Computed values

When zinc interstitial in amorphous TaB2 (geometry-optimized from the largest cavities, site average) is calculated with r2SCAN (remark: a learned potential made the glass), the Bader charge of Zn (at the easiest hop's saddle) is 0.10 e, the Bader volume of Zn (at the easiest hop's saddle) is 12.0 Å³, the magnetic moment of Zn (at the easiest hop's saddle) is 0 μB and the distance from Zn to its nearest atom (at the easiest hop's saddle) is 2.00 Å.

When a Zn atom (bonded to 2 C, and to N and 2 Ta of the surface) of intact adsorbed ZnEt2 on bare cubic TaN(100), distorted (coverage 0.65 per nm²) is calculated with r2SCAN on r2SCAN+rVV10 geometries (remark: the thin slab distorts; the surface is metastable, as it has a lower form), the Bader charge of Zn (ground state) is 0.80 e, the Bader charge of Zn (with the core hole, counting its charge) is 1.16 e and the adsorbate's gain of Bader electrons with the core hole (which overstates the charge transfer) is 0.59.

When Zn on N's site in Nb4N3 in I4/mmm (the lowest of the inequivalent sites) is calculated with r2SCAN, the Bader charge of Zn is -1.05 e, the magnetic moment of Zn is 0 μB, the relaxation volume is 11.9 Å³ and the shortest Zn-Nb distance is 2.39 Å.

When Zn on Mo's site in amorphous MoN (mean over sites) is calculated with r2SCAN (remark: a learned potential made the glass), the Bader charge of Zn is 0.84 e, the Bader volume of Zn is 10.2 Å³, the magnetic moment of Zn is 0 μB and the distance from Zn to its nearest atom is 2.02 Å.

We ran r2SCAN on zinc interstitial in amorphous Si2N2O (charge +2 e, most stable site in each amorphous cell, cell-averaged) (remark: a learned potential made the glass; the guest binds to a flaw of the glass in some cells) and found that its Bader charge of Zn is 1.25 e and its net spin moment is 0.0 μB.